Calculated properties

Compound, Space group, Case, Theory, Result
4H-SnS2, -, +2% [11-20] uniaxial strain, HSE06+BSE, median optical transition energy 5.548 eV
Sr6In2O, "Fm-3m, #225", -0.5% [111] uniaxial strain, r2SCAN meta-GGA, density of states N(E) averaged over approximately EF ± 0.2 eV 1.124 states/eV per atom; strain-induced change in total energy 0.135 meV atom⁻¹; stress along the uniaxial loading direction (positive for tension) -0.266 GPa
BaCrF6, "Fm-3m, #225", in the SrCrF6 lattice, DFT-LDA, net magnetic moment μ 0.25 μB per atom
Ca2V3O8, "C2/m, #12", under biaxial strain of -1.5% in the (001) plane, HSE06 hybrid DFT, calculated Eg 2.40 eV